According to r²SCAN+rVV10, the band of the bend of OH bonded to Si (mixed with the Si-O stretch of OH bonded to Si; the lower in wavenumber of 2 such; 2 modes per cell) at the reacting site after the step O-H* + (O)2Hf(C5H5)(NMe2)* → (O)3Hf(C5H5)* + HNMe2 (earlier: HfCp(NMe2)3 binds at O-H and loses NMe2 as HNMe2, then the grafted group loses NMe2 as HNMe2 to another O-H) on amorphous SiO$_2$ with 4.1 OH/nm² (simulation cell of 1.5 nm²) (remark: not checked against measurements; one small patch, and a learned potential made the glass; the product may have lower forms) has an infrared intensity (per cell, field normal to the surface) of 60 km/mol.

At the DFT-PBEsol level, the band of the Al-O stretch of OH bonded to two Al (mixed with the bend of OH bonded to two Al; 2 modes per cell) at the reacting site before the step O-H* + O-Hf(OH)3* → (O)2Hf(OH)2* + H2O (earlier: HfCl4 binds at O-H and loses Cl as HCl, then H2O replaces the grafted group's Cl with OH, releasing HCl (three times)) on α-Al$_2$O$_3$(0001) (hydroxylated, bridging OH: 15.3 nm⁻²) (simulation cell of 1.4 nm²) (remark: not checked against measurements; less sure, as it couples to atoms that were held; rough, from few k-points) shows an infrared intensity (per cell, summed over both in-plane directions) of 420 km/mol.

At the r²SCAN+rVV10 level, the band of the twist of GeH2 bonded to two Si (mixed with the wag of GeH2 bonded to two Si; one mode per cell) at the reacting site before the step H* + H* → H2(g) (with one atom from each of two neighbouring top atoms that aren't dimerised (SiH-H and GeH-H); each site atom also has an outer H) on Si(001)(2×1)-H (simulation cell of 2.4 nm²) (remark: not checked against measurements) shows an infrared intensity (per cell, field normal to the surface) of 0.0 km/mol.

According to DFT-PBEsol, the band of the O-H stretch of OH bonded to Ga (one mode per cell) at the reacting site before the step O-H* + O-Si(SiCl3)Cl2* → (O)2Si(SiCl3)Cl* + HCl (earlier: Si2Cl6 binds at O-H and loses Cl as HCl; SiCl3 = trichlorosilyl) on amorphous InGaZnO$_4$ with 6.9 OH/nm² (simulation cell of 1.2 nm²) (remark: not checked against measurements; one small patch, and a learned potential made the glass) has an infrared intensity (per cell, field normal to the surface) of 5.4 km/mol.

At the DFT-PBEsol level, the band of the Mo-F stretch of F bonded to Mo and Ru (the higher in wavenumber of 2 such; one mode per cell) at the reacting site after the step MoF6 → MoF5* + F* on Ru(0001) (clean) (simulation cell of 1.0 nm²) (remark: not checked against measurements; the product may have lower forms) shows an infrared intensity (per cell, field normal to the surface) of 7.8 km/mol.

According to r²SCAN+rVV10, the band of the antisymmetric C-H stretch of CH2 bonded to C and Zn (mixed with the antisymmetric C-H stretch of CH3 bonded to C; one mode per cell) at the reacting site before the step ZnEt* → Zn* + Et* (earlier: ZnEt2 dissociates at its bond to Et) on Ir(111) (clean) (simulation cell of 1.0 nm²) (remark: not checked against measurements; noisy force constants) has an infrared intensity (per cell, field normal to the surface) of 0.1 km/mol.

At the rev-vdW-DF2 level, the band of the O-H stretch of OH bonded to two La (one mode per cell) at the reacting site after the step O-H* + HfCl4 → O-HfCl3* + HCl on hydroxylated h-La$_2$O$_3$(0001) (10.0 OH nm⁻²) (simulation cell of 1.2 nm²) (remark: not checked against measurements; one of several forms of this termination; the product may have lower forms) shows an infrared intensity (per cell, field normal to the surface) of 6.3 km/mol.

At the DFT-PBEsol level, the band of the rock of CH3 bonded to N (mixed with the antisymmetric N-C stretch of CH3 bonded to N; the lower in wavenumber of 2 such; 12 modes per cell) at the reacting site after the step Hf(NMe2)4 → Hf(NMe2)3* + NMe2* on clean AlN(10$\bar{1}$0) slab (simulation cell of 0.9 nm²) (remark: not checked against measurements; the product may have lower forms) shows an infrared intensity (per cell, field normal to the surface) of 3.5 km/mol.

At the rev-vdW-DF2 level, the band of the skeletal bend at Ti bonded to six O (mixed with the symmetric Hf-O stretch of O bonded to Hf and two Ti; one mode per cell) at the reacting site after the step HfCl4 → HfCl3* + Cl* on bare rutile TiO2(110) (1.1 nm² cell) (remark: not checked against measurements; the product may have lower forms) shows an infrared intensity (per cell, field normal to the surface) of 95 km/mol.

At the r²SCAN+rVV10 level, the band of the bend of OH bonded to two Hf (the 3rd highest in wavenumber of 3 such; one mode per cell) at the reacting site after the step O-H* + Si2Cl6 → O-Si(SiCl3)Cl2* + HCl (SiCl3 = trichlorosilyl) on hydroxylated ($\bar{1}$11) surface of monoclinic HfO$_2$ with 2.3 terminal OH/nm² and 2.3 bridging OH/nm² (simulation cell of 1.3 nm²) (remark: not checked against measurements; the product may have lower forms; less sure, as it couples to atoms that were held) shows an infrared intensity (per cell, field normal to the surface) of 11 km/mol.

At the rev-vdW-DF2 level, the band of the bend of CH bonded to two C and Ru (mixed with the C-C stretch of CH bonded to two C and Ru; the 4th highest in wavenumber of 6 such; 2 modes per cell) at the reacting site after the step RuCp2 → Ru(C5H5)* + C5H5* on Al(111) (clean) (simulation cell of 1.1 nm²) (remark: not checked against measurements; the product may have lower forms) shows an infrared intensity (per cell, field normal to the surface) of 0.1 km/mol.

According to DFT-PBEsol, the band of the scissor of NH2 bonded to Mo and N (one mode per cell) at the reacting site after the step N2H4 → NHNH2* + H* (N2H4 dissociates at a bond to H) on Mo(110) (clean) (simulation cell of 1.1 nm²) (remark: not checked against measurements; the product may have lower forms) has an infrared intensity (per cell, field normal to the surface) of 22 km/mol.